Computed values

[DFT-r2SCAN] Pr2O2Se (P-3m1): root-mean-square displacement of Pr along one axis at 0 K = 0.032 Å, root-mean-square displacement of O along one axis at 0 K = 0.056 Å, root-mean-square displacement of Se along one axis at 0 K = 0.040 Å
[r²SCAN+rVV10] CdHg4TeSe4 (I-4m2): % change in a per 1% change in cell volume = 0.32, relative change in cell parameter c (%) for a relative volume change of 1% = 0.37
[DFT-r2SCAN] BaZnF4 (Cmc21): maximum effective transverse piezoelectric coefficient e31,f = 0.74 C/m2, maximum thin-film energy harvesting figure of merit = 4.4 GPa
[r²SCAN+U and HSE06] Cr2Ti4O11 (P-1): maximum polar-mode LO frequency ωLO = 827 cm^-1